Computed values

the NiTeSe(112̄0) surface in P3m1 (d_slab = 5.6 Å) was studied in PBEsol, where its surface energy equals 0.8 J/m².
Within PBEsol, the (10-10) surface of MoN in P63/mmc (9.8 Å film) is found to have a surface energy of 2.3 J/m².
the ZrSiC₂(112̄0) surface in R3m (d_slab = 4.9 Å) was studied in SevenNet-l3i5 (machine-learned potential), where its surface energy equals 1.2 J/m².
the HfGeTe₄(110) surface in Cmc2₁ (d_slab = 3.8 Å) was studied in PBE, where its surface energy equals 0.3 J/m².
Within r2SCAN, the In₃NPAs(112̄0) surface in P3m1 (d_slab = 4.0 Å) is found to have a surface energy of 0.4 J/m².
The (010) surface of Hg2ZnSSe2 in Cm (6.3 Å film) was studied in SevenNet-l3i5 (machine-learned potential), where its surface energy equals 0.2 J/m².
Within PET-OMAD-S (machine-learned potential), the CuSn₄AuBi₄(100) surface in C2 (d_slab = 13.2 Å) is found to have a surface energy of 0.5 J/m².
the Sr₄MgZnN₄(100) surface in Cmmm (d_slab = 10.8 Å) was studied in PET-MAD-S 1.6+D3(BJ) (machine-learned potential), where its surface energy equals 0.7 J/m².
Within PBEsol, the Si₅C(100) surface in Imm2 (d_slab = 5.3 Å) is found to have a surface energy of 1.5 J/m².
the PdNiGeSi(110) surface in Pmm2 (d_slab = 9.3 Å) was studied in SevenNet-0 (machine-learned potential), where its surface energy equals 0.5 J/m².
the rutile tin(IV) oxide(001) surface (d_slab = 6.5 Å) was studied in rigid-ion Morse (force field), where its surface energy equals 2.4 J/m².
Within MACE-MPA-0 (machine-learned potential), the LaTiTaO₆(112̄0) surface in P312 (d_slab = 7.9 Å) is found to have a surface energy of 1.1 J/m².